| crystal | symmetry | case | functional | remark | result |
|---|---|---|---|---|---|
| Zr2Ru3NiSi2Ge | Amm2 | - | MS1 | - | formation energy -0.59 eV per atom |
| Au7In6Sb2 | P-3m1 | - | PET-OMAD-S (machine-learned potential) | without LO-TO splitting | top zone-centre optical mode 147 1/cm |
| nickel tantalate (NiTa2O6) | P42/mnm | (100) surface plane, 7.1-Å-thick slab | HSE06 | - | electron affinity (EA) 4.75 eV |
| Ru5Si3 | P63/mcm | neutral vacancy on the Ru sublattice (VRu) (14-fold site), periodic cell with 32 atoms | PBEsol | - | mean density of states in a window of roughly ±0.4 eV centred on E_F 0.690 states/eV per atom |
| Cu2AlTeSe2(100) surface | Cmc21 | 17.7-Å-thick slab | vdW-DF2 | - | vacuum work function 5.55 eV |
| LiHfPtAl | F-43m | Zn replacing Al (ZnAl), 1 of 8 replaced | HSE06 | - | calculated largest energy gap near the Fermi level 1.654 eV; calculated HOMO-LUMO gap 0.000 eV; maximum atom-resolved spin moment 0.098 μ_B |
| Hf2ZrN | Pnna | - | r²SCAN | - | formation energy -1.04 eV per atom |
| LaSc3Al8 | Cm | - | HSE06 | - | mean density of states in a window of roughly ±0.4 eV centred on E_F 0.447 states/eV per atom |
| L10 VIr | P4/mmm | Ru replacing vanadium (Ru_{V}), 1 of 16 replaced | HSE06 | - | mean density of states in a window of roughly ±0.4 eV centred on E_F 0.596 states/eV per atom |
| WVO4 | Pmn21 | (100) surface, 7.0 Å film | r²SCAN | - | net magnetic moment μ 0.37 μ_B/atom |
| Cu4SiGeSe6 | Cm | - | MACE-MPA-0 (machine-learned potential) | - | formation energy -0.27 eV per atom |
| AgFeZr2F11 | C2/m | - | MN15 | - | calculated HOMO-LUMO gap 6.018 eV; maximum atom-resolved spin moment 3.761 μ_B |
| AgAl8 | I4/mmm | - | r²SCAN | - | average volume per atom 16.1 Å³/atom |
| Ti2Ni3Cu3(10-10) surface | R32 | 3.9-Å-thick slab | SOGGA | doubtful: it includes the strain energy of another functional's geometry | E_surf 2.30 J/m^2 |
| In2BSb3(100) surface | I-4m2 | 4.2-Å-thick slab | HSE06 | - | calculated E_g 0.61 eV |
| NbW3S6Se2 | P-6m2 | neutral Se-on-W antisite (site 2 of 2), 36-atom cell | OFR2 | - | mean density of states in a window of roughly ±0.4 eV centred on E_F 0.290 states/eV per atom |